Simulation summary

At the r2SCAN+rVV10 level, Ba2BiCuS5 (Cmc21) shows an occupied Cu 3d band center relative to the Fermi level of -3.07 eV, a S 3p electron count per atom (filled states) of 5.0 and an occupied S 3p band center relative to the Fermi level of -1.95 eV.

At the r²SCAN level, LaCe3Y2N6 (C2/m) shows a Bader partial charge averaged over La sites of 1.69 e, a Bader partial charge averaged over Ce sites of 1.81 e, a Bader partial charge averaged over Y sites of 1.93 e and a Bader partial charge averaged over N sites of -1.83 e.

At the r²SCAN level, ZrPd9Ga2 (P4/mmm) (remark: metallic, and in good metals electrons carry most of the heat) shows a B/G ratio of 3.04, a longitudinal wave speed cL of 4.83 km s⁻¹, a vt of 2.31 km s⁻¹, an average elastic wave velocity vm of 2.60 km s⁻¹, a θD of 313 K and a minimum lattice thermal conductivity κ_min of 0.86 W/m·K.

At the r2SCAN+rVV10 level, MgZnTe2 (Pmn21) shows a Bader partial charge averaged over Mg sites of 1.60 e, a Bader partial charge averaged over Zn sites of 0.62 e and a Bader partial charge averaged over Te sites of -1.11 e.